## hexagonal Co$_{3}$Ge$_{2}$ [P-6m2]
DFT (PBEsol) results
magnetic moment: 0.38 μB/atom

## cubic Mn$_{3}$SnC [Pm-3m], (001) biaxial strain, ε = +2%
DFT (PBE) results
magnetic moment: 0.67 μB/atom
observed: unstrained Mn3SnC (perovskite, Pm-3m): saturation moment per atom 0.42 μB (ferromagnetic, per Mn atom)

## cubic VO$_{2}$ [Fm-3m], 6 GPa
WC results
magnetic moment: 0.33 μB/atom

## monoclinic K$_{2}$Ni$_{2}$O$_{3}$F$_{2}$ [C2/m]
PBE+U results
magnetic moment: 0.00 μB/atom

## orthorhombic SrFePt [Imma], -1.2% uniaxial strain parallel to [100]
DFT (PBE) results
magnetic moment: 0.90 μB/atom

## rhombohedral MnNiS$_{2}$ [R-3m]
DFT (PBEsol) results
remark: doubtful
magnetic moment: 0.76 μB/atom

## cubic TaVCo$_{4}$ [F-43m], -2.4% uniaxial strain parallel to [001]
DFT-LDA results
remark: doubtful
magnetic moment: 0.00 μB/atom

## Mn3FeSi4 [R3], +2% uniaxial strain along [0001]
DFT (PBEsol) results
magnetic moment: 0.35 μB/atom

## orthorhombic AsVTe$_{4}$ [Cmmm], 0.5 GPa
DFT (PBE) results
magnetic moment: 0.15 μB/atom

## Co4B3 [C2/c], at 10 GPa
r2SCAN meta-GGA results
magnetic moment: 0.44 μB/atom

## orthorhombic Fe$_{2}$Pt$_{3}$PdNi$_{2}$ [Pmm2]
DFT (PBE) results
magnetic moment: 1.16 μB/atom

## hexagonal MnFeGe$_{2}$ [P6/mmm], (0001) biaxial strain, ε = -0.5%
DFT-LDA results
magnetic moment: 0.64 μB/atom

## hexagonal Co$_{2}$Si [P-62m], 5 GPa
DFT (PBE) results
magnetic moment: 0.54 μB/atom

## orthorhombic MnFe$_{2}$ [Fmmm], (001) biaxial strain, ε = -1.5%
DFT (PBE) results
magnetic moment: 1.74 μB/atom

## cubic InTiF$_{4}$ [P-43m]
LDA+U results
magnetic moment: 0.17 μB/atom

## monoclinic Co$_{2}$Pt$_{2}$PdNi [C2/m], 3 GPa
DFT-LDA results
magnetic moment: 0.89 μB/atom